{"compound": "clean m-HfO₂(1̄11)", "system": "F atom (bonded to Xe, and to Hf of the surface) of intact adsorbed XeF2, coverage = 0.76/nm2", "method": "HSE06 ΔSCF on r2SCAN+rVV10 geometries", "remark": "its lab check passed, but had no case like this; at best metastable, as a reacted form is lower; less sure, as electrons probably drifted into a level that the hole pulls down", "F 1s binding energy (referenced to the vacuum level of the adsorbate-free surface, calibrated to one measured line) [eV]": 690.95}
{"compound": "(0001) surface of β-Si₃N₄ with 6.0 F/nm² and 6.0 NH/nm²", "system": "surface F atom (bonded to Si, and to Al of the adsorbate; level with the adsorbate-free surface's top heavy atom) beside intact adsorbed AlMe2(OiPr), coverage = 0.67/nm2", "method": "HSE06 ΔSCF on r2SCAN+rVV10 geometries", "remark": "its lab check passed, but had no case like this; at best metastable, as a reacted form is lower", "F 1s binding energy (referenced to the vacuum level of the adsorbate-free surface, calibrated to one measured line) [eV]": 692.80}
{"compound": "fully NH-covered TiN(111), with NH on the N sites that continue the bulk lattice", "system": "F atom (bonded to Ti of the surface; one of 2 alike) of reacted XeF2 (split into Xe (with no bond to the surface) and 2 × F (on Ti)), coverage = 1.08/nm2", "method": "PBEsol ΔSCF on r2SCAN+rVV10 geometries", "remark": "its lab check passed, but had no case like this; an idealized termination; other products may be lower", "BE(F 1s) relative to the Fermi edge with single-line experimental calibration [eV]": 683.89}
{"compound": "bare (0001)-oriented slab of hexagonal La₂O₃", "system": "F atom (bonded to 2 La of the surface) of reacted F2 (split into 2 × F (on La)), coverage = 0.83/nm2", "method": "HSE06 ΔSCF on r2SCAN+rVV10 geometries", "remark": "its lab check passed, but had no case like this; other products may be lower; a little less sure, as it converged slowly", "F 1s binding energy (referenced to the vacuum level of the adsorbate-free surface, calibrated to one measured line) [eV]": 688.18}
{"compound": "(101)-oriented α-cristobalite SiO₂ with surface concentrations of 2.4 × 10¹⁴ OSi(CH3)3/cm² and 2.4 × 10¹⁴ OH/cm²", "system": "F atom (bonded to Si of the surface) of reacted SF4 (split into CH3F3S (with CH3 from the slab, with no bond to the surface) and F (on Si)), coverage = 0.61/nm2", "method": "PBEsol ΔSCF on r2SCAN+rVV10 geometries", "remark": "its lab check passed, but had no case like this; one of several forms of this termination; other products may be lower", "F 1s binding energy (referenced to the vacuum level of the adsorbate-free surface, calibrated to one measured line) [eV]": 691.01}